Computed values

We ran DFT-PBE on HoCdIO6 (space group P-31c) and found that its theoretical density is 6.77 g cm⁻³.

When intermetallic Lu2Au2Cd (space group P4/mbm, #127) (spin polarisation off) is calculated with DFT-r2SCAN, the theoretical density is 12.88 g cm⁻³, the atomization energy per atom is 4.10 eV per atom and the electronic DOS g(EF) is 0.70 per eV per atom.

When chromium chloride (CrCl) (space group Cmcm, #63) is calculated with r2SCAN+U+rVV10, the theoretical density is 3.51 g cm⁻³ and the energy above the lowest-energy combination of other phases is 468 meV atom⁻¹.

When magnesium cobalt germanide (MgCo6Ge6) (space group P6/mmm, #191) is calculated with DFT-r2SCAN, the theoretical density is 8.13 g cm⁻³, the energy above the lowest-energy combination of other phases is 50 meV atom⁻¹, the atomization energy per atom is 4.18 eV per atom and the electronic DOS g(EF) is 0.33 per eV per atom.

When Li3P (Na3As type, P63/mmc) is measured, the density is 1.43 g/cm³ (298 K). We ran LAK on lithium phosphide (Li3P) (space group R3m, #160) and found that its theoretical density is 1.48 g cm⁻³.

We ran r2SCAN+D3 on Cd3GaSbTe3 (space group R3m) and found that its theoretical density is 5.74 g cm⁻³ and its energy above the lowest-energy combination of other phases is 33 meV atom⁻¹.

When iron molybdenum chloride (FeMoCl6) (space group R-3, #148) is calculated with r2SCAN+U+rVV10, the theoretical density is 3.50 g cm⁻³.

When sodium magnesium cadmium phosphide (NaMg2Cd2P3) (space group R-3m, #166) is calculated with DFT-PBEsol, the theoretical density is 3.73 g cm⁻³.

As measured, MnTi2O4 (spinel, Fd-3m) has a density of 4.37 g/cm³ (pycnometry). When MnTi2O4 (space group P41) is calculated with r2SCAN+U, the theoretical density is 4.39 g cm⁻³ and the energy above the lowest-energy combination of other phases is -7 meV atom⁻¹.

We ran DFT-PBE on cerium osmium silicide (CeOsSi2) (space group Immm, #71) and found that its theoretical density is 8.67 g cm⁻³, its energy above the lowest-energy combination of other phases is 85 meV atom⁻¹, its atomization energy per atom is 6.11 eV per atom and its electronic DOS g(EF) is 1.04 per eV per atom.

We ran DFT-r2SCAN on cesium nickel sulfide (Cs2Ni3S4) (space group Fmmm, #69) and found that its theoretical density is 4.29 g cm⁻³ and its atomization energy per atom is 3.91 eV per atom.

When SmHS2 (space group P21/m) is calculated with DFT-r2SCAN, the theoretical density is 4.40 g cm⁻³ and the energy above the lowest-energy combination of other phases is -5 meV atom⁻¹.

When Ti2ZnIn (space group Fm-3m) is calculated with DFT-r2SCAN, the theoretical density is 6.63 g cm⁻³, the energy above the lowest-energy combination of other phases is 142 meV atom⁻¹, the atomization energy per atom is 3.44 eV per atom and the electronic DOS g(EF) is 0.58 per eV per atom.

When K2Ba2S3 (space group I213) is calculated with DFT-r2SCAN, the theoretical density is 3.50 g cm⁻³ and the atomization energy per atom is 3.95 eV per atom.

We ran r2SCAN+rVV10 on BiCdO2I (space group C2/m) and found that its theoretical density is 7.63 g cm⁻³ and its atomization energy per atom is 3.37 eV per atom.

Experimentally, LaTe (Fm-3m) has a density of 6.68 g/cm³ (cubic, theoretical density). When rocksalt LaTe is calculated with DFT-PBE, the theoretical density is 6.49 g cm⁻³, the energy above the lowest-energy combination of other phases is -169 meV atom⁻¹, the atomization energy per atom is 4.92 eV per atom and the electronic DOS g(EF) is 0.77 per eV per atom.

We ran r2SCAN+U on strontium manganese oxide (Sr4Mn3O9) (space group P-6, #174) and found that its theoretical density is 4.96 g cm⁻³ and its energy above the lowest-energy combination of other phases is 78 meV atom⁻¹.

When SbAs2 (space group P-3m1, #164) is calculated with DFT-r2SCAN, the theoretical density is 5.95 g cm⁻³, the atomization energy per atom is 2.68 eV per atom and the electronic DOS g(EF) is 0.111 per eV per atom.

We ran DFT-r2SCAN on intermetallic Y6Co2Sn (space group Immm, #71) and found that its theoretical density is 5.51 g cm⁻³, its energy above the lowest-energy combination of other phases is 32 meV atom⁻¹, its atomization energy per atom is 4.44 eV per atom and its electronic DOS g(EF) is 0.54 per eV per atom.

We ran r2SCAN+rVV10 on SnIBr (space group Pnma) and found that its theoretical density is 4.84 g cm⁻³, its energy above the lowest-energy combination of other phases is 36 meV atom⁻¹ and its atomization energy per atom is 2.79 eV per atom.

When FeGaO2F2 (space group I41md) is calculated with r2SCAN+U, the theoretical density is 5.01 g cm⁻³.

When TiMoP2 (space group Imm2) is calculated with DFT-PBE, the theoretical density is 5.77 g cm⁻³, the energy above the lowest-energy combination of other phases is 12 meV atom⁻¹, the atomization energy per atom is 5.57 eV per atom and the electronic DOS g(EF) is 0.13 per eV per atom.

We ran r2SCAN+rVV10 on ThI2Cl2 (space group C2/m, #12) and found that its theoretical density is 4.89 g cm⁻³, its energy above the lowest-energy combination of other phases is 25 meV atom⁻¹ and its atomization energy per atom is 4.35 eV per atom.

When elpasolite Cs2NaYCl6 is calculated with DFT-PBE, the theoretical density is 3.03 g cm⁻³, the energy above the lowest-energy combination of other phases is -19 meV atom⁻¹ and the atomization energy per atom is 3.72 eV per atom.

When tantalum niobium vanadium nitride (Ta2Nb3VN3) (space group Cm, #8) is calculated with DFT-PBEsol, the theoretical density is 10.66 g cm⁻³ and the electronic DOS g(EF) is 0.42 per eV per atom.

We ran DFT-PBE on Mg2ScAlO5 (space group P63mc) and found that its theoretical density is 3.28 g cm⁻³, its energy above the lowest-energy combination of other phases is 53 meV atom⁻¹ and its atomization energy per atom is 5.88 eV per atom.

We ran DFT-PBE on intermetallic Ti4Fe9Ga3 (space group Pm-3m, #221) and found that its theoretical density is 7.65 g cm⁻³, its atomization energy per atom is 4.87 eV per atom and its electronic DOS g(EF) is 0.94 per eV per atom.

We ran DFT-r2SCAN on Sm7Hg6Si2 (space group P2/m) and found that its theoretical density is 10.00 g cm⁻³, its energy above the lowest-energy combination of other phases is 57 meV atom⁻¹ and its electronic DOS g(EF) is 0.78 per eV per atom.

We ran DFT-r2SCAN on intermetallic LaNi4Al (space group Cmmm, #65) and found that its theoretical density is 7.57 g cm⁻³, its energy above the lowest-energy combination of other phases is -17 meV atom⁻¹, its atomization energy per atom is 4.77 eV per atom and its electronic DOS g(EF) is 0.37 per eV per atom.

We ran DFT-r2SCAN on cesium lithium fluoride (CsLi2F3) (space group Cmc2_1, #36) and found that its theoretical density is 3.94 g cm⁻³, its energy above the lowest-energy combination of other phases is 30 meV atom⁻¹ and its atomization energy per atom is 4.12 eV per atom.

In experiments on FeBe2 (P63/mmc), the density is 4.632 g/cm³ (X-ray density). When C14 FeBe2 is calculated with DFT-r2SCAN, the theoretical density is 4.74 g cm⁻³, the energy above the lowest-energy combination of other phases is -88 meV atom⁻¹, the atomization energy per atom is 4.32 eV per atom and the electronic DOS g(EF) is 0.27 per eV per atom.

We ran r2SCAN+U on NaFe(SO4)2 (space group C2/m, #12) and found that its theoretical density is 3.05 g cm⁻³.